formula, symmetry, theory, result
barium strontium ruthenium oxide Ba3SrRu2O9, P-3m1, r2SCAN shifted to the HSE06 gap, refractive index at long wavelengths 2.35; electronic permittivity 5.51; refractive index at 589 nm 2.54; birefringence at long wavelengths 0.008; birefringence at 589 nm 0.005; onset of direct absorption at 1 per μm 2.94 eV
potassium lithium mercury iodide KLiHg2I6, R-3, r2SCAN+rVV10, "electrons per atom (filled shells, K 3p) 6.0; band centre from the valence band top (filled shells, K 3p) -12.62 eV; electrons per atom (filled shells, Hg 5d) 10; band centre from the valence band top (filled shells, Hg 5d) -6.03 eV; electrons per atom (filled shells, I 5p) 5.5; band centre from the valence band top (filled shells, I 5p) -1.18 eV"